Simulation summary

We ran PBEsol on Fe3RhPt2 [P3m1, No. 156] and found that its density of electronic states g(E) within roughly 0.2 eV on either side of the Fermi level is 1.380 states/eV per atom, its spin polarisation near the Fermi level is -14.58 % and its largest atomic spin magnetic moment is 2.813 Bohr magnetons.

We ran LDA on 1T-ZrTe2 (+1.6% uniaxial strain parallel to [1-100]) and found that its density of electronic states g(E) within roughly 0.2 eV on either side of the Fermi level is 0.325 states/eV per atom and its mean Fermi velocity ⟨vF⟩ is 4.175 10⁵ m/s.

When Mn4NiC2As [P-6m2, No. 187] ((11-20)-plane biaxial strain: +1.6%, cell clamped out of plane) is calculated with r²SCAN, the density of electronic states g(E) within roughly 0.2 eV on either side of the Fermi level is 0.578 states/eV per atom, the spin polarisation near the Fermi level is -32.43 % and the largest atomic spin magnetic moment is 2.966 Bohr magnetons.

We ran r²SCAN on Sn4HgSe5 [I4/m] and found that its density of electronic states g(E) within roughly 0.2 eV on either side of the Fermi level is 0.284 states/eV per atom.

When HfZrAg [P4/nmm, No. 129] is calculated with WC, the density of electronic states g(E) within roughly 0.2 eV on either side of the Fermi level is 0.610 states/eV per atom.

When L10 FeNi [P4/mmm, No. 123] is calculated with HSE03, the density of electronic states g(E) within roughly 0.2 eV on either side of the Fermi level is 0.424 states/eV per atom, the spin polarisation near the Fermi level is -51.79 % and the largest atomic spin magnetic moment is 3.035 Bohr magnetons. Experimentally, Fe0.5Ni0.5 (alloy, Fm-3m) has an ordered moment of 2.54 μB (single crystal, for Fe, 300 K, disordered, neutron scattering).

We ran rMS-RPBEl on Nb2RuCo3 [R-3m, No. 166] ((0001)-plane biaxial strain: +3%, cell clamped out of plane) and found that its density of electronic states g(E) within roughly 0.2 eV on either side of the Fermi level is 1.546 states/eV per atom.

We ran PBEsol on TaP [Fm-3m, No. 225] and found that its density of electronic states g(E) within roughly 0.2 eV on either side of the Fermi level is 0.667 states/eV per atom, its mean Fermi velocity ⟨vF⟩ is 7.343 10⁵ m/s, its Voigt–Reuss–Hill shear modulus is 81.20 GPa, its modulus of elasticity (Hill average) is 214.5 GPa, its elastic tensor component C11 is 478.6 GPa and its elastic tensor component C12 is 59.75 GPa.

We ran PBEsol on Cr3Ge [Pm-3n, No. 223] (-0.5% uniaxial strain parallel to [111]) and found that its density of electronic states g(E) within roughly 0.2 eV on either side of the Fermi level is 0.748 states/eV per atom, its energy relative to the unstrained structure is 0.388 meV atom⁻¹ and its longitudinal stress in uniaxial tension (+) or compression (−) is -1.713 GPa.

When B4N2PSb [Cm, No. 8] ((100)-plane biaxial strain: -3%, cell clamped out of plane) is calculated with HSE06, the density of electronic states g(E) within roughly 0.2 eV on either side of the Fermi level is 0.072 states/eV per atom.

We ran WC on Co3Ni4 [R3, No. 146] (+3% shear, axes [1-100] and [0001]) and found that its density of electronic states g(E) within roughly 0.2 eV on either side of the Fermi level is 1.118 states/eV per atom, its spin polarisation near the Fermi level is -71.72 % and its largest atomic spin magnetic moment is 1.645 Bohr magnetons.

We ran HSE06 on FeRuPt4Ni4 [P4mm, No. 99] and found that its density of electronic states g(E) within roughly 0.2 eV on either side of the Fermi level is 0.406 states/eV per atom, its spin polarisation near the Fermi level is -15.95 % and its largest atomic spin magnetic moment is 3.421 Bohr magnetons.

We ran r²SCAN+rVV10 on Ni4BiSn2Sb [I4/mmm, No. 139] and found that its density of electronic states g(E) within roughly 0.2 eV on either side of the Fermi level is 0.627 states/eV per atom.

When Ce2O2Te [I4/mmm, No. 139] is calculated with r²SCAN, the density of electronic states g(E) within roughly 0.2 eV on either side of the Fermi level is 0.760 states/eV per atom, the spin polarisation near the Fermi level is 100 % and the largest atomic spin magnetic moment is 0.951 Bohr magnetons.

We ran BEEF-vdW on BaSrMnZn2As2O2 [I4mm, No. 107] ((001) plane strained biaxially by +1%) (remark: doubtful: the average over energy may be far from the value at the Fermi level itself, and can even change the other way) and found that its density of electronic states g(E) within roughly 0.2 eV on either side of the Fermi level is 0.127 states/eV per atom and its spin polarisation near the Fermi level is -26.91 %.

When Sc4PdNi3 [R-3m, No. 166] ((0001) plane strained biaxially by -1%) is calculated with SOGGA, the density of electronic states g(E) within roughly 0.2 eV on either side of the Fermi level is 0.670 states/eV per atom, the energy relative to the unstrained structure is 2.119 meV atom⁻¹ and the half-trace of the in-plane stress tensor (compression negative) is -2.100 GPa.